{"compound": "breathing pyrochlore Cr4GaLiO8", "system": "(210) surface", "method": "r2SCAN+U", "remark": "may be polar", "surface energy γ [J/m2]": 1.7}
{"compound": "NaAgIn2Se4", "space_group": "P2/m", "system": "(10-1) surface", "method": "r2SCAN+rVV10", "surface energy γ [J/m2]": 0.4}
{"compound": "tricalcium phosphate", "space_group": "R-3m", "system": "(01-15) surface", "method": "r²SCAN", "surface energy γ [J/m2]": 0.8}
{"compound": "BeZn2Te3", "space_group": "Cmc2_1", "system": "(110) surface", "method": "r²SCAN", "surface energy γ [J/m2]": 0.3}
{"compound": "TlGa2I3", "space_group": "P21/m", "system": "(110) surface", "method": "r2SCAN+rVV10", "surface energy γ [J/m2]": 0.3}
{"compound": "Os2ReZr6", "space_group": "I4/mcm", "system": "(213) surface", "method": "r²SCAN", "surface energy γ [J/m2]": 2.0}
{"compound": "Ga4CdSb4Se", "space_group": "R3m", "system": "(11-23) surface", "method": "r2SCAN+rVV10", "surface energy γ [J/m2]": 0.8}
{"compound": "Mg4P6N12Te", "space_group": "I-43m", "system": "(211) surface", "method": "r²SCAN", "remark": "may be polar", "surface energy γ [J/m2]": 2.0}